Computed values

Within r²SCAN+rVV10, a near-interface O dangling bond bonded to two Hf for a-HfO₂ on 1L-MoS₂ (at a depth of 1.4 Å in amorphous HfO₂ from interface 2) (remark: one site in one model; the same calculation in HSE06 missed its lab check) is found to have a transition level above valence band of monolayer MoS2 (0/-1) of 0.06 eV. an interstitial O atom close to the interface of amorphous Al₂O₃ with single-layer MoS₂ (in a-Al₂O₃ 2.1 Å from interface 1, nearest neighbours 1 Al + 1 O when q = +2, 2 Al + 1 H when q = -2) was studied in HISS (remark: one site in one model; a metastable level in HSE06; the defect moves or rebonds away from this site; the same calculation in HSE06 missed its lab check), where its transition level above valence band of monolayer MoS2 (0/-1) equals 1.95 eV and its transition level above valence band of monolayer MoS2 (-1/-2) equals 0.60 eV. V_O near the a-SiO₂/1L-MoS₂ interface (d = 6.1 Å from interface 1 into a-SiO₂, local coordination 2 × Si) was studied in r²SCAN+rVV10 (remark: one site in one model; one charge is only metastable; the same calculation in HSE06 missed its lab check), where its transition level above valence band of monolayer MoS2 (+1/0) equals -0.08 eV.